crystal, symmetry, theory, remark, energy of mixing from Cs2KInBr4 and Cs2KInCl4 in the P2/m structure [meV/atom]
monoclinic Cs2KInBr2Cl2, "P2/m, #10", LDA, doubtful: the cell and its end members may not have kept one structure, 11.53